Simulation summary

With RPBE//rev-vdW-DF2, we obtain for Ru(acac)2(CO)2* → Ru(acac)(CO)2* + acac* on Ru(0001) with 5.7 CO nm⁻² preadsorbed (1.59 nm² cell, acac: acetylacetonate) (remark: a lower path may have been missed; any barrier to entering the layer is left out; DFT didn't follow the whole path) an energy of the transition state relative to the gas-phase reactant of 2.85 eV. Calculations on the reaction Ir(EtCp)(chd)* → Ir(EtCp)* + chd* on Ir(211) precovered with 7.7 NH per nm² (1.82 nm² cell, chd: 1,3-cyclohexadiene) with RPBE//rev-vdW-DF2 (remark: the barrier may be too high, as the path starts above the reactants' lowest state) yield an energy of the transition state relative to the gas-phase reactant of 3.07 eV. With RPBE//rev-vdW-DF2, we obtain for the dissociation of adsorbed RhF6 into adsorbed RhF5 and F on Zn-precovered Rh(111) (15.9 Zn atoms per nm²) (1.01 nm² surface supercell) (remark: further bonds break past the saddle) an energy of the transition state relative to the gas-phase reactant of -3.65 eV. With r2SCAN+rVV10//rev-vdW-DF2, we obtain for the elementary step MoO2I2* → MoOI2* + O* on CH3-covered Mo(321) with 7.2 preadsorbed CH3 per nm² (1.11 nm² surface supercell) (remark: the same calculation in rev-vdW-DF2 missed its lab check on clean surfaces' barriers; the saddle has no imaginary mode on a rigid slab; the layer rearranges into a higher form than its reference, and a lower one may exist; the search may have missed a lower arrangement of the layer) an energy of the transition state relative to the gas-phase reactant of -3.73 eV and an energy of the transition state less that on the clean surface, both relative to the gas of 3.90 eV.